β-Ga2O3 [#12], Si_Ga–Mg_Ga center, charge +1, spin 1/2, on the Ga site with 4 O at a mean 1.84 Å and the Ga site with 6 O at a mean 2.00 Å, about C1 symmetry, nucleus: Ga with 4 O at 1.81 to 1.92 Å, 1.92 Å from the atom with the most spin; PBEsol on HSE06 geometries (remark: the isotropic part lacks core polarization); A_iso(⁶⁹Ga) -61.0 MHz; b(⁶⁹Ga) (axial hf term, A∥ = a + 2b) 1.40 MHz
wurtzite GaN, V_Ga–In_Ga center, charge -1, spin 1, about Cs symmetry, nucleus: Ga with 4 N at 1.92 to 1.95 Å, 1.92 Å from the atom with the most spin, mean of 2 alike; PBEsol on HSE06 geometries (remark: the isotropic part lacks core polarization); A_iso(⁶⁹Ga) -40.9 MHz; b(⁶⁹Ga) (axial hf term, A∥ = a + 2b) 0.65 MHz